N occupying an interstitial site under the (131) surface of TiSi2 in the C54 structure with mixed Si/Ti termination, axes a < b < c, the most weakly bound atom of an adsorbed layer of 5.4 N atoms/nm² (4 per cell), with the others left on the surface, most stable site 2.15 to 4.3 Å deep; rev-vdW-DF2; lowest of the three vibrational frequencies of N (host atoms fixed) 296 1/cm; second lowest of the three N normal-mode frequencies in a rigid host 655 1/cm; N vibrational frequency (highest of three modes, frozen lattice) 750 1/cm
BP (F-43m) with C on 1.56% of the P sites (6.7×10²⁰ cm⁻³), periodic array of neutral dopants, at the undoped r2SCAN lattice, no spin-orbit coupling; HSE06 on r2SCAN geometries (remark: not checked against measurements); band velocity at the Fermi surface normalized to the undoped band's (corrected for the dopant array's band folding) 1; retained spectral weight (unfolded band, Fermi surface) 98 %; relative C weight in the band's Fermi-surface states 1.5 %; host band weight on the substitution site before doping (at the Fermi surface) 0.9 %